Simulation summary

- TiSeS, two-dimensional crystal: GGA-PBE E_vac − E_F 5.49 eV
- AlB2Sb3 (space group Fmm2): HSE06 hybrid DFT calculated band gap 0.00 eV
- GaBAsSb (space group R3m, #160): PBE+D3 lowest zone-centre optic mode frequency (negative when imaginary) 79.94 cm^-1
- GaSc5N6 (space group P-6m2, #187), under uniaxial strain of +3% in the [0001] direction, other dimensions fixed: r2SCAN meta-GGA calculated band gap 1.41 eV
- HfVO4 (space group Pmc2_1, #26): DFT-LDA a 3.810 angstrom, unit cell dimension b 9.054 angstrom, c 5.829 angstrom, crystal density 4.846 g/cm^3, average nearest-neighbour interatomic distance 1.855 angstrom, shortest center-to-vertex distance in the Hf coordination polyhedron 1.906 angstrom
- Nb4Mo6Mn5 (space group P4_2/mnm, #136): GGA-PBE volume per atom 14.9 Å3/atom
- Co3NiSi8 (space group Pm-3m, #221), uniaxial strain ∥ [001]: +0.8%: GGA-PBE crystal density 4.894 g/cm^3, average nearest-neighbour interatomic distance 2.327 angstrom, shortest center-to-vertex distance in the Co coordination polyhedron 2.325 angstrom, first-shell Co bond distance (max.) 2.326 angstrom, average strain perpendicular to the loading direction -0.326 %
- Zr2CN (space group Pmmm, #47): GGA-PBEsol volume per atom 12.3 Å3/atom
- In5GaAs6 (space group P-4m2): optB88-vdW (remark: without LO-TO splitting) top zone-centre optical mode 254 cm^-1
- Si4C (space group Cm, #8), under biaxial strain of -0.5% in the (0001) plane: r2SCAN meta-GGA electronic density of states near the Fermi level (within about 0.2 eV) 0.093 states/eV per atom
- MnPtNi6 (space group P4/mmm, #123): GGA-PBE a 3.611 angstrom, c 7.245 angstrom, crystal density 10.58 g/cm^3, average nearest-neighbour interatomic distance 2.532 angstrom, shortest center-to-vertex distance in the Mn coordination polyhedron 2.525 angstrom, first-shell Mn bond distance (max.) 2.554 angstrom
- rocksalt hafnium mononitride (space group Fm-3m, #225), under biaxial strain of -1.6% in the (001) plane: GGA-PBE lowest zone-centre optic mode frequency (negative when imaginary) 470.0 cm^-1
- cesium magnesium tribromide (space group P6_3/mmc, #194): GGA-PBEsol calculated band gap 4.09 eV
- PdSeS (space group Pca2_1, #29), under biaxial strain of +0.75% in the (001) plane: rVV10 lowest zone-centre optic mode frequency (negative when imaginary) 25.62 cm^-1
- NaCl-type tin arsenide, shear strain of +2.4% between the [110] and [001] directions: GGA-PBEsol average band velocity magnitude at E_F 14.32 10⁵ m/s
- Eu2Fe4P3As (space group Amm2): PBE+U volume per atom 16.5 Å3/atom